cubic PtZr (No. 221) by revPBE → formation energy -0.9 eV per atom; vs experimental value: PtZr (Cmcm): formation enthalpy = -190 kJ/mol, or -0.99 eV/atom
trigonal NaLiSO (No. 156) by DFT (PBE) → formation energy -1.0 eV per atom
trigonal ZnCd2S2Se (No. 156) by DFT (PBE) → formation energy -0.7 eV per atom
tetragonal YAlN2 (No. 123) by DFT (PBEsol) → formation energy -1.1 eV per atom
rhombohedral TaW6Mo (No. 166) by r2SCAN meta-GGA → formation energy -0.1 eV per atom
tetragonal BaVSb2 (No. 139) by DFT (PBEsol) → formation energy -0.5 eV per atom
rhombohedral Li4AgInSn2 (No. 166) by DFT (PBE) → formation energy -0.3 eV per atom
ZnSnN2 (P-6m2) by PET-OMAD-S (machine-learned potential) (remark: doubtful: it includes the strain energy of another functional's geometry) → formation energy 0.7 eV per atom